Calculated properties

## hydroxylated α-Al₂O₃(0001) surface with 15.3 bridging OH groups per nm², ordered monolayer of the aminosilane C15H35NSi (O-H* + R-SiMe2(NMe2) → O-SiMe2R* + HNMe2, R = undecyl)
r2SCAN+rVV10 on rev-vdW-DF2 geometries results
remark: this kind of calculation missed its lab check
surface coverage that minimizes the energy per molecule (out of 2.04, 2.56 and 3.41): 2.56 molecules/nm²